Calculated properties

C at the grain boundary of a Σ7 (321)[-111] symmetric tilt bicrystal of bcc W, 1.06 at/nm² of solute / PBEsol (remark: the same calculation in r2SCAN missed its lab check) / impurity segregation energy at its preferred segregation site, relative to its preferred site in bulk tungsten (negative if bound): -2.25 eV